formula & symmetry & case & method & result \\
\hline
ScTiSnN & P6$_3$mc, hexagonal & - & MACE-MPA-0 (machine-learned potential) & average volume per atom 15.7 Å³/atom \\
CsIBr$_6$ & R$\bar{3}$m, rhombohedral & fixed CsICl$_6$ cell & HSE & calculated min. direct gap 1.619 eV \\